ScTlSe2O8 (P-3m1)
functional: HSE06+BSE
reflectance at 589 nm: 10.46 %
refractive index at 589 nm: 1.956

Ti3Fe4Ga (P4/mmm)
functional: WC
reflectance at 589 nm: 57.14 %
refractive index at 589 nm: 4.229
extinction coefficient at 589 nm: 3.483
refractive index at 193 nm: 1.093
extinction coefficient at 193 nm: 2.065

Sn7Si2C3 (P3m1)
functional: PBEsol
reflectance at 589 nm: 72.49 %
refractive index at 589 nm: 1.986
extinction coefficient at 589 nm: 4.467
refractive index at 193 nm: 1.283
extinction coefficient at 193 nm: 2.068

Ge8S3Se4Te (P4/mmm)
functional: r2SCAN
reflectance at 589 nm: 65.87 %
refractive index at 589 nm: 5.274
extinction coefficient at 589 nm: 4.737
refractive index at 193 nm: 0.800
extinction coefficient at 193 nm: 1.524

GaBi5 (C2/c), under an applied pressure of 6 GPa
functional: r2SCAN+D3(BJ)
reflectance at 589 nm: 78.42 %
refractive index at 589 nm: 2.449
extinction coefficient at 589 nm: 5.787
refractive index at 193 nm: 0.394
extinction coefficient at 193 nm: 2.333

Ca2TlGaN2 (P4mm)
functional: r2SCAN
reflectance at 589 nm: 25.87 %
refractive index at 589 nm: 1.907
extinction coefficient at 589 nm: 1.356
refractive index at 193 nm: 1.308
extinction coefficient at 193 nm: 1.642

Zr2GePTe2 (P-4m2), keeping the Zr2GeAsTe2 lattice
functional: r2SCAN+D3(BJ)
reflectance at 589 nm: 48.00 %
refractive index at 589 nm: 4.021
extinction coefficient at 589 nm: 2.391
refractive index at 193 nm: 1.509
extinction coefficient at 193 nm: 2.535

TaRhAu (I4mm)
functional: MVS
reflectance at 589 nm: 46.38 %
refractive index at 589 nm: 4.495
extinction coefficient at 589 nm: 1.827
refractive index at 193 nm: 1.491
extinction coefficient at 193 nm: 2.220